compound; symmetry; system; functional; calculated band gap [eV]; experiment
Ir₆VSc; P4/mmm; +2.25% shear deformation between [100] and [001]; HSE06; 0.00; -
Gd₃CdO; R3̄m; uniaxially strained by -3% along [0001], zero transverse strain; HISS; 0.00; -
Ag2SiS3; Cc; -; HSE06; 2.53; -
K2SrCdSb2; P-4m2; -; HSE06; 1.17; -
AgSr₅; P4/mmm; -; PBEsol; 0.00; -
Ga₃Au₃Se₄Te₂; Cm; cell parameters taken from In₃Ga₃Se₄Te₂; HSE06+D3(BJ); 0.00; -
ZnCdTe₂; P3m1; -; HSE06@PBE; 1.45; -
AlZr₃N; Cmcm; uniaxially strained by +3% along [001], zero transverse strain; HSE06; 0.00; -
Ba4Al6O12Se; I-43m; -; HSE06; 4.00; -
PtHf₃; Pm3̄n; -; PBEsol; 0.00; -
chlorine azide; Cmc2₁; at 4 gigapascals; SOGGA11-X; 5.58; -
Ge₄H₆Cl₁₀Si₄; P1̄; -; LDA; 3.92; -
CdAl2SnO6; P-3m1; -; r2SCAN+D3(BJ); 0.00; -
AlRh₄Nb; F4̄3m; cell parameters taken from NbCo₄Al; HSE06; 0.00; -
Sn₃Ge₃Cl₁₆; P1; +3% [100] uniaxial strain; HSE06; 2.42; -
In₂AlN₂P; P3m1; +1.12% shear deformation between [112̄0] and [11̄00]; HSE06; 0.00; -
C₁₈H₁₉F₂FeN₆O₃S₂; Cc; -; HSE06; 1.88; -
SnSiSe; P4/nmm; -; AM05; 0.00; -
V₂PtTe₆; C2/m; -; PBEsol+DMFT; 0.00; -
double perovskite La₂MgGeO₆; -; -3% (0001) biaxial strain, out-of-plane dimension fixed; TASK; 5.70; -
Hg₅Mg₃S₈; R3m; -; SCAN+rVV10; 0.51; -
AgLuO₂; P6₃/mmc; -; DD-RSH-CAM; 4.32; -
benzene chromium tricarbonyl; P2₁/m; at 1 gigapascals; r2SCAN+D3(BJ); 3.32; -
ZnMg₄SeTe₄; Cm; +0.75% isotropic strain within the (001) plane; LDA; 1.90; -
NbTa₃O₆; P1̄; +1.2% [100] uniaxial strain; SOGGA; 0.47; -
ZnAu₆Nb; P4/mmm; -; LDA; 0.00; -
wurtzite-kesterite ZnAg₂SiS₄; -; at 1.5 gigapascals; HSE06; 3.04; ZnAg2SiS4 (monoclinic, Pc) at ambient pressure: band gap 3.28 eV (direct)
C14 TiCr2; P63/mmc; at 3 GPa; HSE06; 0.00; -
hexagonal gallium(II) sulfide; -; uniaxially strained by +1.5% along [112̄0], zero transverse strain; r2SCAN+D4; 1.96; unstrained GaS (P63/mmc): band gap 2.5 eV
WCa₂SeO₈; P2/c; +0.75% [100] uniaxial strain; PBEsol; 3.50; -
SnPtS4; I41md; on the lattice of TiPtS4; r2SCAN-L; 0.00; -
Pt₇W; Fm3̄m; -; LAK; 0.00; -